{"formula": "disordered RuO2 on Ru(0001) with an OH density of 3.8 nm⁻² (ruthenium native-oxide model)", "case": "reaction O-H* + HfCl4 → O-HfCl3* + HCl, surface cell area 1.57 nm²", "xc": "rev-vdW-DF2//r2SCAN+rVV10", "remark": "r2SCAN+rVV10 missed its lab check on barriers; a structure isn't fully relaxed; its electronic state is in doubt; one patch of a glass that a learned potential made", "E_TS relative to the separated reactants [eV]": -0.66}
{"formula": "bare W(110)", "case": "tetrakis(ethylmethylamido)hafnium adsorbed on a full inhibitor layer of aniline (bound by aniline → C6H6N* + ½ H2; 2.0 per nm²), 1.48 nm² cell, gas at 10 Pa", "xc": "transition-state theory on r2SCAN+rVV10", "remark": "not checked against measurements; with estimated vibrations", "log10(θ) at adsorption-desorption equilibrium for the intact molecule, 250 °C, reactions ignored": -6.2}
{"formula": "cubic Laves phase Al2La", "case": "Fuchs–Sondheimer p = 0, no grain-boundary scattering, averaged over orientations", "xc": "r2SCAN + spin-orbit coupling + a Boltzmann size-effect model", "remark": "not checked against measurements; its bulk resistivity comes from a calculation that missed its lab check", "line resistivity at 295 K (5 nm CD, aspect ratio 1) [μΩ cm]": 85.5, "line resistivity at 295 K (10 nm CD, aspect ratio 1) [μΩ cm]": 68.4, "line resistivity at 295 K (20 nm CD, aspect ratio 1) [μΩ cm]": 60.0, "line resistivity at 295 K (50 nm CD, aspect ratio 1) [μΩ cm]": 55.2}
{"formula": "t-phase HfO2 (space group P42/nmc) with 12.5 cation% Ce", "case": "lattice-matched to the polar phase's (001) plane under +2% biaxial strain, own minimum-energy orientation, cation disorder from a single Hf28Ce4O64 SQS", "xc": "DFT (LDA)", "remark": "the same calculation in r2SCAN+rVV10 missed its lab check; the tetragonal cell is distorted, and is tetragonal only on average", "mean strain-clamped static permittivity, electronic plus ionic": 18.8, "out-of-plane static permittivity at fixed strain, fourfold axis in plane": 20.2, "minimum principal value of the static relative permittivity tensor at fixed strain": 15.3, "intermediate principal value of the clamped static dielectric tensor": 20.0, "maximum principal value of the clamped static dielectric tensor (constant strain)": 21.0}
{"formula": "HBr adsorbate on the (110) face of chlorinated rutile TiO2, 2.6 terminal Cl/nm² and 2.6 bridging Cl/nm²", "case": "molecular adsorption, coverage 0.87 nm⁻²", "xc": "ωB97M-V//r2SCAN+rVV10", "remark": "not checked against measurements; depends on the slab's thickness; at best metastable, as a reacted form is lower in r2SCAN+rVV10", "E_ad (negative values indicate attraction to the surface) [eV]": -0.56}
{"formula": "Si(100)(2×1) with two F atoms per dimer (one on each Si)", "case": "etch step (*Ge)2(*SiF)SiF + HF(g) → (*Ge)(*SiF)SiF2 + *GeH (HF breaking the Si-Ge back bond; Ge in place of two of the site's Si neighbours), cell area 1.18 nm²", "xc": "transition-state theory on rev-vdW-DF2//r2SCAN+rVV10", "remark": "r2SCAN+rVV10 missed its lab check on barriers", "common logarithm of the rate in s⁻¹ per empty site for crossing the barrier from the gas at 1 Torr and 25 °C": -13.9, "common logarithm of the rate in s⁻¹ per empty site for crossing the barrier from the gas at 1 Torr and 250 °C": -6.8, "common logarithm of the rate in s⁻¹ per empty site for crossing the barrier from the gas at 1 Torr and 600 °C": -2.8, "log10 of the rate constant in s⁻¹ for reaction from the adsorbed state at 25 °C": -9.7, "log10 of the rate constant in s⁻¹ for reaction from the adsorbed state at 250 °C": -0.4, "log10 of the rate constant in s⁻¹ for reaction from the adsorbed state at 600 °C": 4.5}
{"formula": "WSi2", "sg": "I4/mmm, tetragonal", "case": "B at a vacancy trap on the Si sublattice, B with 5 Si and 5 W neighbors, incl. vacancy formation, μ_B from α-rhombohedral B, μ_Si from pure Si", "xc": "r2SCAN+rVV10 on rescaled r2SCAN geometries", "remark": "not checked against measurements; vacancy energies converge slowly with the cell's size in this crystal", "solution energy E_sol excluding zero-point energy [eV]": 1.48}
{"formula": "clean Si0.5Ge0.5(001)-(2×1), coherently strained to the Si lattice constant (−2.0%)", "case": "reaction PH3(g) → PH2* + H* (dissociative adsorption) at the two atoms of one dimer (bare Ge and bare Ge), 2.36 nm² supercell", "xc": "rev-vdW-DF2//r2SCAN+rVV10", "remark": "r2SCAN+rVV10 missed its lab check on barriers; one random arrangement of the alloy", "E_TS relative to separated reactants [eV]": 0.11, "backward reaction barrier [eV]": 1.30}
{"formula": "monoclinic HfO2", "sg": "P21/c, monoclinic", "case": "substitutional Sr impurity at the Hf site, spin state with total moment 1 μB for defect charge -1 and 0 μB for defect charge -2", "xc": "DFT (r2SCAN)", "remark": "one charge is never the lowest (negative U); from an extrapolated curve; such barriers missed their lab check, and real ones can be far lower", "non-radiative electron-capture barrier by Marcus theory, starting from charge state -1 [eV]": 1.90}
{"formula": "4H-SiC", "case": "substitutional Br impurity at the C site, polytype 4H, site C_h, q = +3, N_def = 1E20 cm^-3, T = 300 K, BTE-RTA, carrier scattering excluded", "xc": "HSE06 (partly with r2SCAN force constants) + T-matrix and Boltzmann transport", "remark": "the same calculation in r2SCAN missed its lab check on dopants that give free carriers; the defect's scattering is probably a little low; from a small supercell, whose images affect the defect strongly", "frequency up to which the spectral thermal conductivity integrates to 50% of κ_lat [THz]": 2.4, "phonon mean free path Λ corresponding to a normalized cumulative thermal conductivity of 50% [nm]": 1700}
{"formula": "Ta at a (10-11)[1-210] STGB in hcp Ru", "case": "number of solute atoms per unit GB area = 1.52 nm⁻²", "xc": "DFT (PBEsol)", "remark": "the same calculation in r2SCAN missed its lab check", "segregation energy at the most favorable segregation site, referenced to the lowest-energy bulk Ru site (negative means segregation is favorable) [eV]": -0.40}
{"formula": "amorphous InGaZnO4 (cooled at 3 K/ps)", "case": "O atom (bonded to 1 In and 3 Zn; 3.90 Å from the defect) at an O vacancy holding one H (charge +1; as H on metal; the missing O was bonded to 3 In and 1 Zn; nearest metals In at 2.1 Å, In at 2.1 Å, In at 2.5 Å, Zn at 2.7 Å and Ga at 3.1 Å)", "xc": "LAK on r2SCAN geometries", "remark": "such values missed their lab check; a learned potential made the glass", "C_Q (e²qQ/h) of ¹⁷O [MHz]": -1.77}